Computed values

## an extra He atom in amorphous MoN, mean over cells, most stable site half filled in equilibrium with ideal He gas
RPBE on rescaled r2SCAN geometries results
remark: not checked against measurements; a learned potential made the glass
base-10 logarithm of the gas pressure in bar at 25 °C: 26.1
base-10 logarithm of the gas pressure in bar at 100 °C: 22.1
base-10 logarithm of the gas pressure in bar at 400 °C: 14.9

## one helium atom introduced into the amorphous WSi$_2$ structure, mean over cells, most stable site half filled in equilibrium with ideal He gas
RPBE on rescaled r2SCAN geometries results
remark: not checked against measurements; a most stable site has a host atom moved to another place, and a lower one may have been missed; a learned potential made the glass
base-10 logarithm of the gas pressure in bar at 25 °C: 28.9
base-10 logarithm of the gas pressure in bar at 100 °C: 24.3
base-10 logarithm of the gas pressure in bar at 400 °C: 16.2

## one oxygen atom introduced into the amorphous Ta$_{50}$C$_{25}$N$_{25}$ structure, mean over configurations, site fraction ½ on the most stable site, ideal triplet O$_2$ gas reservoir
RPBE on rescaled r2SCAN geometries results
remark: not checked against measurements; a most stable site has a host atom moved to another place, and a lower one may have been missed; a learned potential made the glass
base-10 logarithm of the gas pressure in bar at 25 °C: -103.6
base-10 logarithm of the gas pressure in bar at 100 °C: -80.8
base-10 logarithm of the gas pressure in bar at 400 °C: -40.6

## an extra N atom in amorphous Al60Ti40, mean over cells, most stable site half filled in equilibrium with ideal N2 gas
r2SCAN results
remark: not checked against measurements; a learned potential made the glass
base-10 logarithm of the gas pressure in bar at 25 °C: -91.9
base-10 logarithm of the gas pressure in bar at 100 °C: -71.6
base-10 logarithm of the gas pressure in bar at 400 °C: -35.8